Crystal	System	Method	Remark	Formation energy E_f with respect to gaseous CH₄, NH₃ and H₂ [eV]	Shift in adsorption energy vs. the clean surface (positive if weaker) [eV]
CNC(CH2)NC adsorbed on Ru(0001) precovered with 9.8 O per nm²	1.02 nm² cell	r2SCAN+rVV10//rev-vdW-DF2	the same calculation in rev-vdW-DF2 missed its lab check on clean surfaces	7.72	1.88